When RP-phase Ca₄Hf₃O₁₀ (stress-free, space group P21/c, the ideal Ruddlesden-Popper cell's axes a ≤ b, single domain at 0 K and fixed strain) is calculated with DFT (PBEsol) (remark: the Ruddlesden-Popper cell can't hold tilts that may lower it), the ε_s along a is 23.6, the static dielectric tensor component ε_bb is 23.6 and the zero-frequency relative permittivity for E ∥ c is 21.9.
We ran r2SCAN+rVV10//rev-vdW-DF2 on Me-amd* + CH₃OH* → HMe-amd* + CH₃O* on the Ru(10-11) surface (HMe-amd: N,N'-dimethylacetamidine, Me-amd: N,N'-dimethylacetamidinate) (remark: the same calculation in rev-vdW-DF2 missed its lab check) and found that its energy barrier measured from the isolated adsorbed reactants is 0.39 eV.
When a Si dangling bond (backed by three Si, a model of the Pb1 centre) with added NH2 near the interface of SiO₂ on (001)-oriented Si (distance from interface 2 into the Si: 0.7 Å) is calculated with r2SCAN meta-GGA (remark: one site in one model; the site was built around H, so may be tight; a lower structure may be missing; not checked against measurements), the dissociation energy into the defect plus a free NH₂ radical (positive if bound), charge 0 conserved is 3.72 eV, the binding energy (positive if bound) relative to a free NH2 radical (Fermi level at the VBM of Si) is 3.72 eV, the binding energy (positive if bound) relative to a free NH2 radical (Fermi level at mid-gap of Si) is 3.72 eV and the binding energy (positive if bound) relative to a free NH2 radical (Fermi level at the CBM of Si) is 3.65 eV.
We ran rev-vdW-DF2 on the sublimation Zr2(dmap)2(OiPr)6(s) → Zr2(dmap)2(OiPr)6(g) (crystalline molecular solid, P-1, 2 formula units per primitive unit cell, crystallographic disorder removed in the model) (remark: this method missed its lab check on differences between like compounds; this functional's sublimation energies depend on the pseudopotentials) and found that its static sublimation energy without vibrational contributions is 163.5 kJ/mol, its molar enthalpy of sublimation at T = 298 K, taken as the electronic sublimation energy minus 2RT is 158.6 kJ/mol, its negative of the intermolecular lattice energy is 169.9 kJ/mol and its molecular relaxation energy (gas-phase minimum minus isolated molecule at its crystal geometry) is -6.4 kJ/mol.
We ran r2SCAN on r2SCAN+rVV10 geometries on a surface Co atom (bonded to 7 Si, and to Cl of the adsorbate; 0.5 Å below the adsorbate-free surface's top heavy atom) beside reacted SiMeCl3 (split into CH3Cl2Si (on Co and Si) and Cl (on Co and Si)) on bare CoSi2(111), ending in a Si-Co-Si trilayer (coverage 0.91 per nm²) (remark: other products may be lower) and found that its ground-state Bader charge of Co is -0.78 e and its Bader charge of Co with the core hole (hole charge included) is -0.53 e.
When an O atom (bonded to Ru, and to In of the surface) of intact adsorbed RuO4 on pristine surface of amorphous InGaZnO₄ (at a coverage of 0.86/nm²) is calculated with PBEsol ΔSCF on r2SCAN+rVV10 geometries (remark: not checked against measurements; one small patch, and a learned potential made the glass; less sure, as electrons probably drifted into a level that the hole pulls down), the O 1s XPS chemical shift referenced to the O atom bonded to Ru in the free RuO₄ molecule is -3.02 eV.
We ran ωB97M-V/C-PCM//B3LYP-D4 with no outer waters on the aqueous ligand exchange reaction [SiO₂(OH)₂]²⁻ + C₆H₈O₇ → [Si(C₆H₅O₇)(OH)₃]²⁻ + H₂O (ligand, in any protonation state: citrate) (remark: not checked against measurements, and ωB97M-V/SMD's mean absolute error on binding constants is 8.1 log units) and found that its logarithm of the equilibrium constant (log_10 K) at 25 °C is 34.7.
We ran PBE0-D3(BJ)//ωB97X-D3(BJ) on the Cl-loss channel forming RhFCl⁻ in DEA to gaseous RhFCl₂ (remark: not checked against measurements) and found that its reaction threshold energy from thermochemistry at 0 K is -0.68 eV.
When Ge-Ge bond cleavage by F⁻ in the germanium cluster model GeF₃-GeH₃ in water (associative pathway, 3 additional explicit waters, etchant concentration 1 mol/L) is calculated with B3LYP-D4/C-PCM (remark: this method missed its lab check; ωB97M-V's barriers for Ge and SiGe are far above those from measured etch rates), the Gibbs free energy increase at 25 °C between the two points that define the ωB97M-V barrier is 167.7 kJ/mol.
When P21/c HfO₂ with 9.38% of the cations replaced by Si (σ = 0, single SQS configuration, Hf₂₉Si₃O₆₄) is calculated with r2SCAN meta-GGA (remark: not checked against measurements; the monoclinic phase is strongly distorted), the orientationally averaged ε_∞ is 4.43.
When CH₃C(CH₂)OH on Si-terminated RhSi(011) (MnP prototype, axes b < a < c) is calculated with detailed balance with unit sticking on r2SCAN+rVV10//rev-vdW-DF2 (remark: the same calculation in rev-vdW-DF2 missed its lab check on binding energies), the lg(k_des/s⁻¹) at T = 200 °C is 3.8, the lg(k_des/s⁻¹) at T = 300 °C is 6.1 and the lg(k_des/s⁻¹) at T = 400 °C is 7.6.
We ran r2SCAN+rVV10 on the etch reaction LaCl3(s) + TMEDA(g) → LaCl3(TMEDA)(g) (TMEDA = tetramethylethylenediamine) of LaCl₃ (bulk) (P63/m) and found that its ΔE_overall per atom removed is 1.27 eV.
We ran harmonic transition-state theory on optB88-vdW//rev-vdW-DF2 on the reaction Rh(CH2CHCHCH)(Cp)* → Rh(Cp)* + CH2CHCHCH* on Rh(111) (remark: the same calculation in rev-vdW-DF2 missed its lab check on barriers) and found that its log10 of the forward rate constant in s⁻¹ at 200 °C is 11.1, its log10 of the forward rate constant in s⁻¹ at 300 °C is 11.4, its log10 of the forward rate constant in s⁻¹ at 400 °C is 11.6 and its log10 of the reverse reaction rate per site in s⁻¹ at unit coverages and 300 °C is 10.9.
We ran RPBE ΔSCF on r2SCAN+rVV10 geometries on a Cl atom (bonded to Si; one of 2 alike) of intact adsorbed SiCl2 on bare Cu(111) (coverage 1.14 per nm²) (remark: not checked against measurements; at best metastable, as a reacted form is lower) and found that its Cl 2p3/2 BE shift (after adding the work function of the surface without adsorbates, reference: Cl attached to Si in SiCl₂ vapor) is -2.58 eV.
We ran harmonic transition-state theory on r2SCAN+rVV10//rev-vdW-DF2 on the reaction Mo(C6H6)2* + O* → Mo(cyclo[CCHCHCHCHCH])(C6H6)* + OH* on Mo(321) (remark: the same calculation in rev-vdW-DF2 missed its lab check on barriers) and found that its log10 of the forward reaction rate per site in s⁻¹ at unit coverages and 200 °C is -5.5, its log10 of the forward reaction rate per site in s⁻¹ at unit coverages and 300 °C is -2.4, its log10 of the forward reaction rate per site in s⁻¹ at unit coverages and 400 °C is -0.3 and its log10 of the reverse reaction rate per site in s⁻¹ at unit coverages and 300 °C is -6.7.
When NH/TaSi₂(10-12) adlayer system with Si termination (1.53 nm² of surface per periodic cell) is calculated with rev-vdW-DF2 (remark: not checked against measurements), the mean formation energy per adsorbate at 0.7 per nm², against NH₃(g) and H₂(g) is -1.12 eV.